Simulation summary

According to PBE+rVV10L, an orthorhombic YScInN3(100) slab (Imm2) (8.4 Å film) has a work function of 3.89 eV.

According to DFT-PBEsol, the (11-20) surface of AgAuSSe (R3m) (8.0 Å film) has a work function of 5.77 eV.

According to BLYP+D3(BJ), the (001) surface of SrSi2 (P4332) (4.9 Å film) has a work function of 2.61 eV.

At the WC level, an orthorhombic TiPdSi2(100) slab (Pmn2_1) (7.8 Å film) shows a work function of 4.48 eV.